Q: What does ωB97X-D3(BJ) give for the gas-phase protolysis BBr2F + HF → BBrF2 + HBr?
A: The newly formed B–F bond distance in product 1 is 1.32 Å, the MBO(B–F) for the new bond in the first product is 1.27, the Hirshfeld partial charge on the B atom of the first product is 0.32 e, the r(H–Br) for the bond formed in the second product is 1.42 Å and the MBO(H–Br) for the new bond in the second product is 0.99.